Computed values

Task: estimate the r²SCAN+rVV10 result for InSn in P6/mmm.
Answer: net magnetic moment μ 0.00 μ_B/atom

Task: estimate the r²SCAN+rVV10 result for Zn2PdIrS5 in P1.
Answer: calculated smallest direct gap 0.25 eV